Calculated properties

## BiNaS4Si in P4/nnc
r2SCAN results
crystal density: 3.37 g/cc
energy above the convex hull of competing phases: 80 meV per atom
atomization energy per atom: 3.59 eV/atom

## B5BeTi3 in P-62m
r2SCAN results
crystal density: 4.30 g/cc
atomization energy per atom: 6.38 eV/atom
total density of states (TDOS) at EF: 0.203 per eV per atom

## Cr2CuN5P2 in Cmc21
r²SCAN+rVV10 results
crystal density: 4.92 g/cc
energy above the convex hull of competing phases: 168 meV per atom
atomization energy per atom: 4.70 eV/atom

## NbO2 in P21/c
optB86b-vdW results
crystal density: 5.85 g/cc
energy above the convex hull of competing phases: 17 meV per atom
total density of states (TDOS) at EF: 0.39 per eV per atom
measured: NbO2 (I41/a): density 5.9 g/cm³ (X-ray)

## AlCuGe2P4 in I-4
r2SCAN results
crystal density: 3.84 g/cc
energy above the convex hull of competing phases: -5 meV per atom
atomization energy per atom: 3.90 eV/atom

## YZrN2 in R-3m
LDA results
crystal density: 6.86 g/cc
energy above the convex hull of competing phases: -13 meV per atom
total density of states (TDOS) at EF: 0.23 per eV per atom

## PbS5Sn2 in Cmcm
r²SCAN+rVV10 results
crystal density: 5.46 g/cc
atomization energy per atom: 3.69 eV/atom

## Po2Te in C2
optB86b-vdW results
crystal density: 8.40 g/cc
energy above the convex hull of competing phases: -12 meV per atom

## AsIn3Se4Zn in P1
r²SCAN+rVV10 results
crystal density: 5.42 g/cc
energy above the convex hull of competing phases: 6 meV per atom
atomization energy per atom: 3.26 eV/atom

## BiSm8 in I4/mmm
r²SCAN+rVV10 results
crystal density: 8.05 g/cc
energy above the convex hull of competing phases: 95 meV per atom
total density of states (TDOS) at EF: 1.23 per eV per atom

## B2Ir2La in Fddd
SCAN results
crystal density: 11.98 g/cc
total density of states (TDOS) at EF: 0.39 per eV per atom

## AsCsO3Sr in P21/c
r2SCAN results
crystal density: 4.42 g/cc
atomization energy per atom: 4.49 eV/atom